Calculated properties

formula, space group, case, functional, computed energy band gap [eV]
HgSb2, I41/amd, "(110) surface, 8.2 Å film", r²SCAN, 0.62
HfAg, -, "(001) film, about 13 Å thick, with Ta for the outermost Hf", HSE06, 0.00
Ti₄CuGa₅ (110) surface, P4/m, 8.8 Å slab, HSE06, 0.00
CdGa₄P₄Se, Cm, -, HSE12s, 2.20